According to optB86b-vdW, monoclinic TiMoN in C2, no. 5 (remark: doubtful: it includes the strain energy of another functional's geometry) has an energy relative to the Imma ordering of -4.883 meV per atom.